In the lab, CaZnC2O6 (R-3) shows a density of 3.445 g/cm³ (minrecordite, calculated from measured cell, X-ray density) and a = 4.818, c = 16.029 Å (minrecordite). CaZnC2O6 (R-3) was studied in DFT (PBEsol), where its density equals 3.505 g/cm³, its mean distance to the nearest neighbour equals 1.481 Å, its lattice constant a equals 4.821 Å, its lattice constant c equals 15.92 Å and its mean distance from the Zn site to its 6 nearest neighbours equals 2.100 Å.
WVC2 (P-3m1) was studied in DFT (PBEsol), where its density equals 10.99 g/cm³, its mean distance to the nearest neighbour equals 2.131 Å, its lattice constant a equals 2.878 Å, its lattice constant c equals 5.450 Å and its mean distance from the W site to its 6 nearest neighbours equals 2.186 Å.
Within DFT (PBEsol), IrCuAl2 intermetallic (P-6m2) is found to have a density of 9.307 g/cm³, a mean distance to the nearest neighbour of 2.572 Å, a lattice constant a of 2.835 Å, a lattice constant c of 7.940 Å and a mean distance from the Ir site to its 12 nearest neighbours of 2.705 Å.
Experimentally, unstrained La (β (cubic), Fm-3m) has a density of 6.17 g/cm³. fcc La (biaxially strained by -2% in the (001) plane) was studied in DFT (PBEsol), where its density equals 7.116 g/cm³, its mean distance to the nearest neighbour equals 3.539 Å, its shortest distance from La to its first shell of neighbours equals 3.539 Å, its longest distance from La to its first shell of neighbours equals 3.600 Å and its strain normal to the (001) plane equals 1.330 %.